First-principles data

## amorphous InGaZnO4 (cooled at 270 K/ps), O atom (bonded to 2 In and 2 Ga at 1.89 to 2.21 Å), defect-free, quenched sample 4
LAK on r²SCAN geometries results
remark: such values missed their lab check; a learned potential made the glass
¹⁷O QCC (C_Q): -0.80 MHz

## amorphous In-Ga-Zn oxide (In:Ga:Zn = 1:1:2), O atom (bonded to 1 In and 3 Zn; 3.79 Å from the defect) at an O vacancy holding one H (charge +1; as H on metal; the missing O was bonded to 1 In, 1 Ga and 2 Zn; nearest metals Zn at 1.9 Å, Ga at 1.9 Å, In at 2.2 Å, Zn at 2.4 Å and In at 3.4 Å)
r2SCAN meta-GGA results
remark: such values missed their lab check; a learned potential made the glass; the sign means little, as η is near 1
¹⁷O QCC (C_Q): -2.71 MHz
EFG asymmetry parameter η: 0.92